Computed values

Cu$_{2}$GeO$_{5}$ [Pnma] by DFT (r2SCAN) → volume 11.7 Å³ per atom
Zn$_{3}$Ti$_{2}$Si [Pmc2$_{1}$] by DFT (r2SCAN) → volume 14.5 Å³ per atom
VNi$_{3}$O$_{5}$ [Pca2$_{1}$] by r2SCAN+U → volume 9.9 Å³ per atom
CoCd$_{2}$O$_{4}$ [Fddd] by hybrid DFT (HSE06) → net moment 0.00 μB per atom
SnOS [Pm] by r2SCAN+rVV10 → energy of formation -1.09 eV per atom
CaMgGe2O6 [C2/c], (110) surface by DFT (r2SCAN) → surface energy 0.93 J/m²
(01$\bar{1}$2)-oriented Al$_{4}$Co$_{2}$Mn surface [R$\bar{3}$m] by DFT (r2SCAN) → surface energy 2.03 J/m²
MoPdAg2 [P21/m] by DFT (r2SCAN) → density 10.66 g/cm³, energy above competing phases 32 meV/atom, cohesive energy 3.90 eV/atom, states at Fermi level 0.36 per eV per atom
Ba2InPaO6 [I4/m] by r2SCANh → energy of formation -3.17 eV per atom
Ga$_{7}$Ge$_{2}$ [C2/m] by DFT (r2SCAN) → volume 20.7 Å³ per atom
RuBiO$_{4}$ [P2$_{1}$/c] by DFT (r2SCAN) → lead of the best altermagnetic order over the best other -8.7 meV per magnetic atom
Cu$_{5}$LaSi [P3], spin polarization neglected by DFT (r2SCAN) → volume 16.2 Å³ per atom
CuPt-ordered InGaP2 [R3m] by a fit to the RPA's screening (on r2SCAN's bands) → inverse range of the screening 1.22 Å⁻¹
InAuMgS$_{2}$ [P2$_{1}$/m] by r2SCAN+rVV10 → energy of formation -0.91 eV per atom
(1 1 0)-oriented Sn$_{3}$AlMn$_{8}$Nb$_{3}$Ta surface [Pm$\bar{3}$m] by DFT (r2SCAN) → surface energy 1.54 J/m²
TaGd$_{2}$O$_{5}$ [Pnma] by DFT (r2SCAN) → largest atomic moment 6.86 μB, magnetisation 0.00 T, lead of parallel spins over the best other order -6 meV per magnetic atom
Au$_{3}$Mn$_{2}$Sb$_{3}$ [P4/mmm] by r2SCAN+rVV10 → energy of formation -0.05 eV per atom
ZnGa2SiS6 [P1] by r2SCAN+rVV10 → calculated band gap 2.98 eV
TiYN [P$\bar{3}$] by DFT (r2SCAN) → energy of formation -1.30 eV per atom
(1 2 1)-oriented Co$_{2}$FeB surface [Pnma] by DFT (r2SCAN) → work function 4.77 eV
Au5Ge3F [P21/m] by DFT (r2SCAN) → volume 19.0 Å³ per atom
RuMn$_{3}$ [P4/mmm] by DFT (r2SCAN) → energy of formation -0.15 eV per atom
MnTi$_{3}$ [Fm$\bar{3}$m], double counting: fixed, bands: pbesol, kelvin: 600 by PBEsol+DMFT at 600 K with a fixed double counting → magnetic ions' share of the states at the poorer edge of the gap by DMFT, taken as 0 if there is no gap or a wide band sets it 0.00 %, mean lasting moment of the Mn atoms by DMFT 0.97 μB
Cs2SbH [I4mm] by r2SCAN+rVV10 → energy of formation -0.46 eV per atom